Simulation summary

| formula | symmetry | method | result |
|---|---|---|---|
| CaCu2F8 | I422, tetragonal | r²SCAN + spin-orbit coupling | valence-band spin splitting 0.00 meV; energy separation of the spin-split conduction bands 0.00 meV |
| LiBa2LaTe4 | P2/m | r²SCAN + spin-orbit coupling | valence-band spin splitting 0.00 meV; coefficient α of the SOC-induced valence-band spin splitting 0.00 eV Å; energy separation of the spin-split conduction bands 0.00 meV; CB spin-splitting coefficient α 0.00 eV Å |